* monoclinic K$_2$S$_2$O$_4$ClF in Pm, -3% [100] uniaxial strain: LDA (remark: doubtful: it relaxed to a cell whose proportions differ from the given one's by over 8%) harmonic mean of the directional hole effective masses 0.394 m₀, E$_{strain}$ 2.965 meV/atom, tension-positive uniaxial stress -1.891 GPa
* monoclinic YScIn$_2$N$_4$ in C2: GGA-PBE (remark: doubtful) harmonic mean of the directional hole effective masses 0.642 m₀